First-principles data

Within PBEsol at r2SCAN's lattice, a F(N)-Li(Ga) pair in wurtzite gallium nitride [P6_3mc] (charge state 0, Cs symmetry) is found to have a Li–N separation averaged over 3 neighbours of the defect's lithium atom (72-site supercell, single-k-point sampling) of 1.973 Å and a F–Ga separation averaged over 3 neighbours of the defect's fluorine atom (72-site supercell, single-k-point sampling) of 2.141 Å.